compound	case	method	remark	result
As atom with a dangling bond and two back bonds to Ga near the boundary between Al2O3 and As-terminated (001) GaAs	0.7 Å into the GaAs from interface 1, the upper As-terminated (001) face of GaAs against Al2O3, total charge 0, reaction: As-H + H′2 → As-H′ + HH′	DFT-r2SCAN	one path at one site in one model; an end point may not be fully relaxed; more than one step, with one saddle converged; the path dips below its end; not checked against measurements	barrier height for the reverse reaction 1.11 eV
amorphous SiO2 with 4.1 OH per nm²	etch step (*O)SiF3 + HF(g) + NH3(g) → *OH + NH3(g) + SiF4(g) (HF breaking the last Si-O back bond, with NH3 as the proton's relay; once the site has reacted with 1 HF), at a site where one Si atom starts bonded to F at 1.56, F at 1.57, F at 1.57, O at 1.59 Å, 1.45 nm² cell	ωB97M-V//r2SCAN+rVV10	r2SCAN+rVV10 missed its lab check on barriers; a barrierless path may exist; a higher saddle may lie on the way; one patch of a glass that a learned potential made; one site of one small amorphous model; the product is barely a minimum; the saddle covers only a later part of the step; the saddle covers only part of the step; the surface is metastable, as it has a lower form	reverse activation energy from the adsorbed products 0.04 eV
Cl-covered Si(001)-2×1	reaction PH3(g) + Cl* → PH2* + HCl(g) (exchange with a surface group; the two bonds swap partners) at a surface Si atom, 2.36 nm² cell	RPBE//r2SCAN+rVV10	not checked against measurements	reverse barrier (largest rise from a minimum to a saddle) 0.12 eV